Q: What does r2SCAN+rVV10 give for the reaction Ge-O + H2 → Ge-H + H-O of one molecule with one Ge-O bond in amorphous phase of GeO2 (prior to exposure to the molecule, single site chosen for low TS energy: bond length 1.77 Å, attacked Ge bound to 4 O, leaving O bound to 2 Ge at 116° to the bond) (remark: a learned potential made the glass)?
A: The Bader charge of the attacked Ge is 2.47 e and the Bader charge of the leaving O is -1.22 e.

Task: estimate the r2SCAN+rVV10 result for the reaction Ge-S + H2O → Ge-OH + H-S of one molecule with one Ge-S bond in amorphous phase of GeS2 (in the final state of the reaction at Ge in 4-fold S coordination, cleaving a typical 2.23 Å bond to S that linked 2 Ge at an angle of 109°) (remark: a learned potential made the glass).
Answer: Bader charge of the attacked Ge 1.65 e, Bader charge of the leaving S -0.30 e, Bader charge of the molecule's O -1.25 e and Bader charge of the transferred H 0.07 e